Computed values

Formula; System; Theory; Remark; Result
monoclinic HfO₂; Sr on the Hf site, net magnetization 1 μB (q = +1), 0 μB (q = 0), metastable geometry for q = 0; DFT (r2SCAN); "from an extrapolated curve; such barriers missed their lab check, and real ones can be far lower"; classical e⁻ capture barrier (CCD curve crossing, q_initial = +1) 1.43 eV
low-density a-InGaZnO₄ model with ρ = 4.75 g·cm⁻³; "Ga atom (bonded to 4 O; 3.96 Å from the defect) at interstitial H (charge -1; as a hydroxyl; nearest metals Ga at 2.3 Å, Zn at 2.4 Å, In at 2.6 Å, Zn at 2.9 Å and In at 3.0 Å)"; DFT (r2SCAN); "such values missed their lab check; a learned potential made the glass; metals trap two of the electrons, and in HSE06 such forms are almost never as stable as charge +1"; "⁷¹Ga quadrupolar coupling constant C_Q 11.0 MHz; asymmetry parameter η of the electric field gradient tensor 0.86"
gas-phase dissociative ionization e⁻ + AlEt2 → AlEt⁺ + C2H5 + 2 e⁻; -; ωB97M-V//ωB97X-D3(BJ); not checked against measurements; thermochemical threshold at 0 K 8.97 eV
HNMe2 adsorbed on fluorinated α-Al2O3(0001), with 15.3 bridging F per nm²; molecular adsorption, coverage 0.73 nm⁻²; ωB97M-V//r2SCAN+rVV10; not checked against measurements; electronic adsorption energy ΔE_ads, exothermic negative -0.28 eV